Computed values

Task: estimate the r2SCAN meta-GGA result for polar o-Hf<sub>0.5</sub>Zr<sub>0.5</sub>O<sub>2</sub> with 6.25% of the cations replaced by Ge ((001)-oriented film at +1% epitaxial strain, biaxial, one Hf<sub>15</sub>Zr<sub>15</sub>Ge<sub>2</sub>O<sub>64</sub> special quasirandom structure, uniform switching in which polar layers become spacers and vice versa) (remark: not checked against measurements).
Answer: polarisation switching barrier 3.6 meV per formula unit, reaction energy of polarization switching, E<sub>final</sub> − E<sub>initial</sub>, without dopant rearrangement -0.4 meV per formula unit and c-axis spontaneous polarization, half the polarization change on switching 36.5 μC/cm²

Q: What does harmonic transition-state theory on r2SCAN+rVV10//rev-vdW-DF2 give for the reaction Rh(C2H4)2(Cp)* → Rh(C2H4)(Cp)* + C2H4* on Rh(111) precovered with 1.3 (Cp) per nm² (1.57 nm² surface supercell) (remark: the same calculation in rev-vdW-DF2 missed its lab check on clean surfaces' barriers; the slab's lower magnetic state isn't used; may be too fast, as any rise to the separated fragments isn't counted)?
A: The log10(k<sub>f</sub>/s⁻¹) at 200 °C is 2.6, the log10(k<sub>f</sub>/s⁻¹) at 300 °C is 4.7 and the log10(k<sub>f</sub>/s⁻¹) at 400 °C is 6.3.

Task: estimate the r2SCAN meta-GGA result for an O atom (bonded to 2 In, 1 Ga and 1 Zn; to 1 In, 1 Ga and 1 Zn without the defect; 3.91 Å from the defect) at interstitial H (charge -1; as a hydroxyl; nearest metals Ga at 2.3 Å, Ga at 2.3 Å, Zn at 2.4 Å, Zn at 2.5 Å and In at 3.2 Å) in a-InGaZnO<sub>4</sub> model prepared by cooling at 270 K/ps (remark: not checked against measurements; a learned potential made the glass; metals trap two of the electrons, and in HSE06 such forms are almost never as stable as charge +1; includes a lasting rearrangement of the glass; without the cell's charged background, about 0.2 eV higher per unit of positive charge; with the core hole its sign may differ).
Answer: initial-state ΔBE(O 1s) vs. the O mean in the defect-free film 0.02 eV and initial-state ΔBE(O 1s) vs. the same atom without the defect -0.02 eV

Task: estimate the rev-vdW-DF2 result for atomic Al adlayer on Cu(111) (0.9 nm² surface supercell) (remark: not checked against measurements).
Answer: average formation energy per adsorbate at a coverage of 1.1 nm⁻², relative to bulk Al 0.22 eV, average formation energy per adsorbate at a coverage of 13.3 nm⁻², relative to bulk Al -0.36 eV, average formation energy per adsorbate at a coverage of 15.5 nm⁻², relative to bulk Al -0.27 eV and average formation energy per adsorbate at a coverage of 17.7 nm⁻², relative to bulk Al -0.18 eV

Task: estimate the PBEsol ΔSCF on r2SCAN+rVV10 geometries result for a surface Ti atom (bonded to 5 N, and to N of the adsorbate; level with the adsorbate-free surface's top heavy atom; one of 3 alike) beside adsorbed atomic N on bare TiN (100) substrate (θ = 0.86 nm⁻²) (remark: its lab check passed, but had no case like this; a bond of the surface opens).
Answer: ΔBE(Ti 2p3/2) vs. the substrate peak 0.12 eV

Task: estimate the rev-vdW-DF2 result for SiH<sub>2</sub>OH(ads) on Ru(10-15) (remark: a bond is so stretched that an adsorbate may be little more than its pieces; some starts fell apart, so it may be short-lived).
Answer: net adsorbate charge (Bader partitioning of the electron density) 0.17 e, ΔΦ upon adsorption (1 adsorbate per 1.35 nm²) -0.13 eV and largest harmonic frequency of the adsorbed species 3715 cm-1

Q: What does PBE0-D3(BJ)/SMD//B3LYP-D4 give for the aqueous cleavage of the Si-Si bond of SiH3-SiH3 (a cluster model of silicon) by OH⁻ with N(CH3)4⁺ (associative mechanism, 3 additional explicit waters, preformed etchant complex at 1 mol/L) (remark: this method missed its lab check)?
A: The ΔG of the product complex vs. separated reactants (25 °C) is -59.5 kJ mol⁻¹.

Q: What does r2SCAN meta-GGA give for regular In–O bond near the interface between amorphous InGaZnO<sub>4</sub> and amorphous Al<sub>2</sub>O<sub>3</sub> on top of it (2.0 Å into the amorphous InGaZnO4 from interface 1, total charge 0, reaction: In-O + H2 → In-H + H-O) (remark: one path at one site in one model; the bonds that change differ from those named; not checked against measurements)?
A: The E<sub>a</sub>,fwd is 0.74 eV, the reverse energy barrier is 1.32 eV and the E<sub>FS</sub> − E<sub>IS</sub> is -0.58 eV.

Q: What does PBE0-D3(BJ)//ωB97X-D3(BJ) give for the gas-phase dissociative ionization e⁻ + ZnMe(OAc) → ZnMe + OAc⁺ (rearranged) + 2 e⁻ (remark: not checked against measurements)?
A: The thermochemical threshold at 0 K is 12.19 eV.

Task: estimate the HSE06+rVV10 on r2SCAN+rVV10 geometries result for lone Pd adatom on a suspended 1H-MoS<sub>2</sub> sheet, one layer thick, strained 2% in biaxial tension, with two nearest S vacancies on opposite surfaces (remark: the same calculation in r2SCAN+rVV10 missed its lab check).
Answer: binding energy at the most stable site, relative to the free atom (positive = bound) 4.08 eV, E<sub>TS</sub> − E<sub>free</sub> atom for penetration through the sheet -1.71 eV, energy of the most strongly bound site measured from the adatom state on the pristine sheet -1.81 eV and transition-state energy for passing through the sheet, relative to an adatom on the pristine sheet 0.56 eV

Q: What does PBE0-D3(BJ)//ωB97X-D3(BJ) give for the gas-phase dissociation AlMe(OEt) → Al(OEt) + CH3 (remark: not checked against measurements)?
A: The 0 K bond dissociation energy is 1.46 eV.

Task: estimate the LDA on r2SCAN+rVV10 geometries result for Mg substituting for Ga at the 180° domain wall on (10-10) in wurtzite GaN (zigzag inversion domain boundary (IDB*), charge state q = -1, one defect per 99 Å² of wall, planar wall motion) (remark: not checked against measurements).
Answer: energy barrier for moving the defect-free domain wall over the same wall area 3.459 eV